| formula | system | method | remark | log10[uptake rate on Mo(110) / uptake rate on Si3N4] at 150 °C |
|---|---|---|---|---|
| bare Mo(110) versus amorphous Si3N4 with 4.3 NH2 and 4.3 NH per nm² | initial uptake of tetrakis(dimethylamido)molybdenum after the inhibitor acetic acid (100 Pa; a layer with a one-molecule gap in each cell wherever it stays), precursor at 10 Pa | transition-state theory on r2SCAN+rVV10 (no better than guessing on published processes) | this method missed its lab check on sticking probabilities; first steps on ideal surfaces, not a film's selectivity; one patch of a glass that a learned potential made; the reference surface relaxed to a lower form; the slab has a lower form; this approach missed its lab check on selectivity; uptake on Si3N4 may be too low | 19.4 |